DFT results

Si$_{0.5}$Ge$_{0.5}$(100) surface with OH on the Si atom and H on the Ge atom of every dimer, on alternating sides of the dimer row, etch step (*GeH)(*Si)2Si(OH) + HF(g) + HF(g) → (*GeH)(*Si)2SiF + HF(g) + H2O(g) (HF replacing OH, with a second HF as the proton's relay), reacting Si initially bonded to O (1.66 Å), Si (2.35 Å), Si (2.36 Å) and Ge (2.47 Å), breaking the 1.66 Å bond, cell area 1.22 nm² by HSE06-D3(BJ)//r²SCAN+rVV10 (remark: its k-points omit Γ, so the gap may be too wide; one random arrangement of the alloy) => lowest unoccupied eigenvalue of the reacted slab, referenced to the vacuum level, with no gas-phase products present -3.37 eV
α-cristobalite SiO2(101) with 4.9 single silanols per nm², reaction O-Sc(C5H5)2* + H2O → O-Sc(C5H5)(OH)* + CpH (co-reactant's ligand exchange; following O-H* + ScCp3 → O-Sc(C5H5)2* + CpH; the grafted Sc is bonded to one O and one OH of the surface), 1.63 nm² cell by HSE06-D3(BJ)//r²SCAN+rVV10 => lowest unoccupied eigenvalue of the final-state slab (E$_{vac}$ = 0, any gas-phase product removed) -1.85 eV